## tetragonal AgKS (space group No. 129)
r2SCAN+rVV10 results
share of S p in the valence edge: 74 %
share of Ag d in the valence edge: 23 %